Formula & System & Theory & Remark & Ideal tensile strength change vs. pristine GB [%] \\
\hline
Si substituting for Cu at the Σ5 (210)[001] symmetric tilt grain boundary in fcc Cu & one Si atom per 0.14 nm² of boundary, pulled along its normal at 0 K with the lateral lattice held, 30-site bicrystal 3.6 Å across at its narrowest with boundaries 12 Å apart & RPBE & not checked against measurements; the boundary with Si gave way in part first, so it may depend much on the loading steps; too small to tell from the scatter between runs & -8.1 \\